DFT results

When rhombohedral V2W2O11 (R-3m, no. 166) is calculated with HSE06+D3, the density ρ is 5.115 g/cm^3, the average nearest-neighbor distance is 1.770 Å, the lattice constant a is 5.384 Å, the c lattice constant is 25.04 Å and the mean distance d_avg of the 6 nearest atoms from the V site is 1.846 Å.
We ran PBE0+SOC on rhombohedral Zn2HfTiO6 (R3, no. 146) and found that its computed VBM–CBM gap is 5.64 eV.
When HfZrCSe (P63mc) is calculated with r²SCAN+SOC, the cell volume per atom is 16.2 Å3/atom.
We ran PET-OMAD-S (machine-learned potential) on orthorhombic SrSnSSe (Pmm2, no. 25) and found that its polycrystalline shear modulus in the Voigt-Reuss-Hill approximation is 17.39 GPa, its Young's modulus (Voigt–Reuss–Hill average) is 46.18 GPa, its Poisson's ratio from the Hill-averaged bulk and shear moduli is 0.328, its polycrystalline P-wave velocity is 3.746 km/s, its transverse wave speed c_T in a polycrystalline solid is 1.897 km/s and its θ_D from the mean sound velocity is 210.4 K.
We ran rev-vdW-DF2 on Nb3Se2Te4 (P3m1) (at 4 GPa) and found that its cell volume per atom is 24.6 Å3/atom.
When cubic Ca2Sn (Fm-3m) is calculated with SCAN (remark: doubtful: it includes the strain energy of another functional's geometry), the enthalpy of formation is -0.71 eV per atom.
When orthorhombic V3Ru (Immm, no. 71) is calculated with DFT-HSE06, the enthalpy of formation is -0.43 eV per atom.
We ran r²SCAN+SOC on CaAgGa3 (I-4m2) and found that its cell volume per atom is 19.8 Å3/atom.
We ran DFT (LDA) on monoclinic Lu4N2O3 (C2/m, no. 12) (on the lattice of La4N2O3) and found that its computed min. direct gap is 1.482 eV.
When MgCuAl (Cmcm) is calculated with DFT-PBEsol, the bulk modulus K is 78 GPa.
When tetragonal Si5C (I-4m2, no. 119) (+1.5% biaxial strain in the (001) plane) is calculated with DFT (LDA), the density of states within about 0.2 eV of the Fermi energy is 0.045 states/eV per atom.
When cubic ZrCuPdAl (F-43m, no. 216) (on the lattice of ZrIrPdAl) is calculated with DFT-r2SCAN, the average nearest-neighbor distance is 2.760 Å and the mean distance d_avg of the 8 nearest atoms from the Cu site is 2.760 Å.
We ran DFT-HSE06 on rhombohedral Tl3BiSe3 (R3m, no. 160) and found that its computed min. direct gap is 1.143 eV.
When trigonal B2Al4AsSb5 (P3m1, no. 156) is calculated with DFT-r2SCAN, the minimum optical phonon frequency ω_min at the Γ point (imaginary modes negative) is 35.71 cm^-1.
When trigonal Pb2SnSTe2 (P3m1, no. 156) is calculated with DFT-r2SCAN, the electron effective mass is 0.16 m_0.
When wurtzite BeTe (at 2 GPa) is calculated with DFT-r2SCAN, the minimum optical phonon frequency ω_min at the Γ point (imaginary modes negative) is 69.13 cm^-1, the mean phonon thermal conductivity κ_ph at a temperature of 300 K is 72.70 W/(m K), the κ_L perpendicular to c at 300 K is 73.73 W/(m K), the lattice thermal conductivity κ_L along c at 300 K is 70.63 W/(m K) and the κ_l,avg (300 K, no isotope scattering) is 148.3 W/(m K).